| Formula | Symmetry | Functional | DOS(EF) [per eV per atom] |
|---|---|---|---|
| Ni5Zn3 | Cmmm | r²SCAN | 0.66 |
| Sc6BTe5 | C2/m | r²SCAN | 0.23 |
| Nb6RuIr | Pm-3 | r²SCAN | 0.53 |
| Ta6Nb5Sb | Immm | r²SCAN | 1.09 |
| Ba2MgAl | Cmcm | r²SCAN | 0.65 |
| Y3InTe2 | Immm | r²SCAN+rVV10 | 0.22 |
| Mg2HfZrRh4 | P4/mmm | r²SCAN | 0.22 |
| Sc5Fe2Cu | I4/mcm | r²SCAN | 0.72 |
| TiW7 | R-3m | r²SCAN | 0.34 |
| TaMnPd14 | P4/mmm | r²SCAN | 0.78 |
| Ca2Rh3GaGe4 | P-4m2 | r²SCAN | 0.53 |
| ScMn6Sn2Ge4 | P6/mmm | r²SCAN | 0.33 |
| HfZr3Nb8 | R3m | r²SCAN | 1.79 |
| BaV2P2 | I4/mmm | r²SCAN | 0.099 |
| Fe2Pd3Cu | P4/mmm | r²SCAN | 0.66 |
| Au4AlGe | C2/c | r²SCAN | 0.33 |
| LiCeNi4 | F-43m | r²SCAN | 1.26 |
| YbFe2Al10 | Cmcm | r²SCAN | 0.38 |
| Y2Rh3Ga5 | Ibam | r²SCAN | 0.37 |
| Nb4SiBi2 | I4/mcm | r²SCAN | 0.60 |
| AgAl7 | R-3m | r²SCAN | 0.33 |
| Y6AsP2S3 | C2/m | r²SCAN | 0.32 |
| Hf6FeSb2 | P-62m | r²SCAN | 0.54 |
| HfTaNiP | P21/m | r²SCAN | 0.63 |
| HfPd5P | P4/mmm | r²SCAN | 0.41 |
| Ti5Ni4Ir | P4/mmm | r²SCAN | 0.78 |
| CeYSeS | R3m | r²SCAN | 0.54 |
| Fe2SiP | Pmc21 | r²SCAN | 0.42 |
| PdCu14As | Amm2 | r²SCAN | 0.36 |
| Nb4SiB | P4/mcc | r²SCAN | 0.44 |
| La2Mg3Pt2Al | Cm | r²SCAN | 0.47 |
| Mg4RhZn3 | P4/mmm | r²SCAN | 0.29 |